Calculated properties

DFT (r2SCAN) run on tetragonal Al8Mn4Nd (I4/mmm) (remark: 4f moments left out) finished: net magnetic moment μ = 0.00 Bohr magnetons per atom